Computed values

Hf2Nb3 in No. 69, +0.75% biaxial strain in the (100) plane | PBE | longest Nb bond length in the first coordination shell: 3.503 Å | out-of-plane strain ε⊥ for the (100) orientation: -1.054 %